Calculated properties

Mg-doped wurtzite ZnO with Mg on 8.33% of cation sites, fully relaxed, one Zn44Mg4O48 SQS, uniform switching through the layered hexagonal (P6_3/mmc) structure by r²SCAN+rVV10 (remark: this method missed its lab check; real films switch at far lower fields) => intrinsic coercive field from the path's steepest slope (forward) 16.4 MV/cm, intrinsic coercive field from the path's steepest slope (backward) 16.3 MV/cm
gas-phase dissociative electron attachment e⁻ + MnCpF → MnF⁻ + Cp by r²SCAN-D4//ωB97X-D3(BJ) (remark: not checked against measurements) => thermochemical threshold energy at 0 K 2.15 eV
bare Ge(100), with buckled dimers (p(2×2)), C atom (bonded to H and 2 C; one of 5 alike) of intact adsorbed aniline, coverage 0.78 per nm² by r²SCAN ΔSCF on r²SCAN+rVV10 geometries (remark: not checked against measurements) => initial-state part of the C 1s shift (relative to C bonded to H and 2 C in gaseous aniline, 1.39 and 1.39 Å from its heavy neighbours) 1.60 eV
unmodified HfO2(001) in the monoclinic phase, ordered monolayer of the carboxylic acid C13H26O2 (R-COOH → RCOO* + H*, R = dodecyl, H* on a surface anion), molecules packed at 2.53 per nm², 2 to a cell by optB88-vdW on rev-vdW-DF2 geometries (remark: not checked against measurements; includes a rearrangement of the surface) => reaction energy per molecule (from the uncoated surface and the gas, negative if favourable) -3.88 eV